t-hafnium oxide, (100) facet, d_slab = 7.0 Å by PBE0@PBE => calculated Eg (direct) 6.317 eV [measured: bulk HfO2 (phase not stated): smallest direct gap = 5.9 eV]